Simulation summary

Compound & Space group & System & Functional & Work function Φ [eV] \\
\hline
Cu3Sn(PO4)4 & Pm, no. 6 & (010) face, 2 O termination above CuSnP2O4 & DFT (r2SCAN) & 7.80 \\
La2NiRhZn4 & Amm2 & (100) surface, ending in Zn over LaNi & DFT (r2SCAN) & 3.96 \\
YbPo & Fm-3m, no. 225 & (111) face, a half-occupied layer of Yb termination above Po & r2SCAN+rVV10 & 2.49 \\
Pd5Ge & C2/m & (001) surface, ending in Pd over Pd and Pd & DFT (r2SCAN) & 4.74 \\
brownmillerite-type Ca2MnAlO5 & - & (100) face, Ca termination above O & DFT (r2SCAN) & 2.96 \\
Sc3Se2S & Immm, no. 71 & (011) face, Sc termination above S & DFT (r2SCAN) & 3.08 \\
Hf6PtAl2 & P-62m, no. 189 & (11-20) face, Hf termination above 2 Hf & DFT (r2SCAN) & 3.96 \\
La3Co2Sn7 & Cmmm & (001) surface, ending in LaCo2Sn4 over La2Sn3 & DFT (r2SCAN) & 4.20 \\
Sr4Fe3RuO12 & P4/mmm & (001) surface, ending in FeRuO4 over Sr2O2 & DFT (r2SCAN) & 5.34 \\
Sc3AsSe2 & Immm & (001) surface, ending in Se over Sc & DFT (r2SCAN) & 2.92 \\
LaIrAs & I41md, no. 109 & (001) face, La termination above As & DFT (r2SCAN) & 2.44 \\
HfFeRhGa & F-43m, no. 216 & (100) face, FeRh termination above HfGa & DFT (r2SCAN) & 4.28 \\
Heusler Ru2TiSn & - & (100) face, a half-occupied layer of Ru termination above TiSn & DFT (r2SCAN) & 3.47 \\
HgGeTe & P3m1, no. 156 & (0001) face, Te termination above Ge & r2SCAN+rVV10 & 4.75 \\
Hf3ZrBN3 & Pm-3m, no. 221 & (210) face, HfN (out of Hf2BN) termination above HfZrN2 & DFT (r2SCAN) & 2.54 \\
Sc3Zn3O & Fd-3m, no. 227 & (110) face, a half-occupied layer of Zn termination above 2 Sc & DFT (r2SCAN) & 3.27 \\
half-Heusler TiFeSb & - & (111) face, Sb termination above Fe & DFT (r2SCAN) & 5.00 \\
rhombohedral chromium(III) selenide & - & (11-26) face, 3 Se termination above Cr & DFT (r2SCAN) & 5.32 \\
HfNiGa & P-62m, no. 189 & (11-20) face, a half-occupied layer of Ga termination above 2 Hf & DFT (r2SCAN) & 3.41 \\
Hf2NiAl8 & P4/mmm & (001) surface, ending in 2 Al over Ni & DFT (r2SCAN) & 3.68 \\
NbRhSb & F-43m, no. 216 & (100) face, NbSb termination above Rh & DFT (r2SCAN) & 4.07 \\
westerveldite (iron arsenide) & - & (100) face, 2 Fe termination above As & DFT (r2SCAN) & 4.12 \\
Mn2CoAl & F-43m & (110) surface, ending in Mn2CoAl over Mn2CoAl & DFT (r2SCAN) & 4.77 \\
Nb3Sb & Pm-3n & (110) surface, ending in Nb over Nb and Nb & DFT (r2SCAN) & 3.59 \\
InTe5 & Cm, no. 8 & (001) face, Te termination above In, Te and Te & r2SCAN+rVV10 & 5.48 \\
Co2Ta9S6 & P-62m & (10-11) surface, ending in Co over TaS & DFT (r2SCAN) & 4.00 \\
YRu3Si2 & P6/mmm, no. 191 & (11-21) face, Ru termination above YRu2Si2 & DFT (r2SCAN) & 4.48 \\
B2 YMg & Pm-3m, no. 221 & (100) face, Mg termination above Y & DFT (r2SCAN) & 3.52 \\
Y2B3C2 & Cmmm & (111) surface, ending in B over YC & DFT (r2SCAN) & 2.87 \\
VIr2Al8 & Immm, no. 71 & (011) face, a half-occupied layer of V termination above Al & DFT (r2SCAN) & 3.52 \\
La4B4Br5 & C2/m & (20-1) surface, ending in Br over Br, La and La & r2SCAN+rVV10 & 2.79 \\
CuZr2S4 & Fd-3m, no. 227 & (111) face, Cu termination above 4 S & DFT (r2SCAN) & 5.35 \\